[DFT-PBEsol] hexagonal Pd4GeSi (space group P-6m2): density of states within about 0.2 eV of the Fermi level = 0.489 states/eV per atom
[DFT-PBE] rhombohedral VTiCN (space group R3m): density of states within about 0.2 eV of the Fermi level = 0.400 states/eV per atom, mean Fermi velocity = 4.489 10⁵ m/s
[DFT-PBEsol] trigonal NiIn (space group P3m1), on the lattice of AgIn (remark: doubtful): density of states within about 0.2 eV of the Fermi level = 1.204 states/eV per atom, mean Fermi velocity = 2.332 10⁵ m/s
[DFT (LDA)] monoclinic TaIrS4 (space group P2/m): density of states within about 0.2 eV of the Fermi level = 0.257 states/eV per atom
[PW91] cubic W6PtAl (space group Pm-3): density of states within about 0.2 eV of the Fermi level = 0.438 states/eV per atom
[DFT-PBE] hexagonal zirconium dialuminide (ZrAl2) (space group P6/mmm): density of states within about 0.2 eV of the Fermi level = 0.404 states/eV per atom, mean Fermi velocity = 6.195 10⁵ m/s, Drude plasma energy (mean over directions) = 4.860 eV, Drude plasma energy (in the basal plane) = 3.710 eV, Drude plasma energy (along c) = 6.582 eV, resistivity times mean free path, ρλ (mean over directions) = 13.50 10⁻¹⁶ Ω m²
[DFT-PBEsol] tetragonal Fe3Co (space group P4/mmm): density of states within about 0.2 eV of the Fermi level = 0.605 states/eV per atom, mean Fermi velocity = 3.578 10⁵ m/s, spin polarisation near the Fermi level = 4.65 %, largest spin moment on one atom = 2.520 μB
[r²SCAN+rVV10] orthorhombic Ni3Cu3Sn2 (space group Pmm2), +3% shear strain between [010] and [001]: density of states within about 0.2 eV of the Fermi level = 0.514 states/eV per atom
[DFT-PBE] TiMo (space group Cmmm), -0.5% uniaxial strain along [010]: density of states within about 0.2 eV of the Fermi level = 1.235 states/eV per atom, mean Fermi velocity = 4.349 10⁵ m/s, energy relative to the unstrained cell = 0.300 meV/atom, uniaxial stress, positive in tension = -0.798 GPa
[rVV10] hexagonal LaHg2 (space group P6/mmm): density of states within about 0.2 eV of the Fermi level = 0.775 states/eV per atom
[DFT-PBEsol] Gd2TiN3 (space group Immm), +2% biaxial strain in the (100) plane: density of states within about 0.2 eV of the Fermi level = 0.296 states/eV per atom, spin polarisation near the Fermi level = -28.62 %, largest spin moment on one atom = 6.765 μB, energy relative to the unstrained cell = 11.91 meV/atom, mean in-plane stress, positive in tension = 7.435 GPa
[DFT-PBEsol] orthorhombic Fe4Co3Pd (space group Cmmm): density of states within about 0.2 eV of the Fermi level = 1.021 states/eV per atom, spin polarisation near the Fermi level = -71.07 %, largest spin moment on one atom = 2.829 μB
[DFT-PBE] orthorhombic NbCd (space group Pmma), +1% biaxial strain in the (001) plane: density of states within about 0.2 eV of the Fermi level = 0.813 states/eV per atom, mean Fermi velocity = 3.651 10⁵ m/s
[rSCAN] hexagonal ThAu2 (space group P6/mmm), at 3 GPa: density of states within about 0.2 eV of the Fermi level = 0.577 states/eV per atom
[DFT (LDA)] orthorhombic IrRh2NiAl4 (space group Pmm2): density of states within about 0.2 eV of the Fermi level = 0.405 states/eV per atom
[PBE+D3(BJ)] hexagonal zinc germanium nitride (ZnGeN2) (space group P-6m2), at 8 GPa: density of states within about 0.2 eV of the Fermi level = 0.302 states/eV per atom